Within DFT-r2SCAN, Y2AuZn (Pm) is found to have a real part of the dielectric constant at a wavelength of 633 nm of -7.3 and an imaginary permittivity ε″ at 633 nm of 14.
Pa7Tl (Fm-3m) was studied in DFT-r2SCAN, where its real part of the dielectric constant at a wavelength of 633 nm equals -17 and its imaginary permittivity ε″ at 633 nm equals 37.